Simulation summary

Crystal, Symmetry, Method, Ni 3d projected DOS at the Fermi level (states/eV per Ni atom), Zn 3d projected DOS at the Fermi level (states/eV per Zn atom), P 3p projected DOS at the Fermi level (states/eV per P atom)
triclinic ZnNi8P2, No. 2, DFT (r2SCAN), 0.68, 0.016, 0.27